Computed values

formula & symmetry & system & method & remark & maximum power factor divided by relaxation time at room temperature [×10¹⁰ W/(m K² s)] & maximum power factor divided by relaxation time at 600 K [×10¹⁰ W/(m K² s)] & maximum power factor divided by relaxation time at 900 K [×10¹⁰ W/(m K² s)] \\
\hline
K$_{4}$UO$_{5}$ & No. 2 & p-type transport & r2SCAN + SOC & The holes are so heavy that they may hop rather than move in bands, which the calculation assumes & 3.5 & 2.8 & 2.2 \\
Cd$_{3}$BeSe$_{4}$ & No. 215 & p-type transport & r2SCAN + SOC & - & 14 & 45 & 68 \\
CaGe(BO$_{3}$)$_{2}$ & No. 148 & p-type transport & HSE06 + SOC & - & 23 & 29 & 30 \\
YMgGa & No. 189 & p-type transport & HSE06 + SOC & - & 2.6 & 8.5 & 11 \\
SnTa$_{2}$O$_{6}$ & No. 12 & p-type transport & HSE06 + SOC & - & 14 & 31 & 42 \\
Sr$_{2}$Zr$_{7}$O$_{16}$ & No. 148 & conduction electrons & r2SCAN + SOC & - & 16 & 25 & 28 \\
LiInSi$_{2}$O$_{6}$ & No. 15 & conduction electrons & r2SCAN + SOC & - & 2.8 & 7.8 & 14 \\
ordered Hf$_{0.5}$Ti$_{0.5}$O$_{2}$ & No. 119 & p-type transport & HSE06 + SOC & - & 11 & 27 & 43 \\
Ba4Si2Te5Se3 & P1 & holes & HSE06 + SOC & - & 3.8 & 10 & 15 \\
Cu$_{3}$AsSeS$_{3}$ & No. 8 & conduction electrons & HSE06 + SOC & - & 4.1 & 13 & 24 \\
antiperovskite Sr3SbN & Pm-3m & electrons & r2SCAN + SOC & The undoped crystal's own electrons and holes change the coefficient by 10 μV/K or more up to 10¹⁸ per cm³ at 600 K and up to 10¹⁹ at 900 K, and the second set's often at heavier doping and lower temperature too. Those values hang on the gap, and on giving electrons and holes the same relaxation time. r2SCAN usually makes a gap too narrow. HSE06 gives these bands a gap of 0.86 eV & 4.8 & 13 & 24 \\
SeS & No. 1 & p-type transport & HSE06 + SOC & - & 15 & 41 & 59 \\
ordered SrSe$_{0.5}$S$_{0.5}$ & No. 123 & conduction electrons & r2SCAN + SOC & - & 10 & 29 & 52 \\
AgAu$_{3}$S$_{2}$ & No. 166 & p-type transport & r2SCAN + SOC & - & 15 & 39 & 58 \\
BaPt2S4 & P21/m & electrons & HSE06 + SOC & - & 6.9 & 16 & 25 \\
spinel Y$_{2}$MgS$_{4}$ & - & p-type transport & r2SCAN + SOC & - & 13 & 34 & 48 \\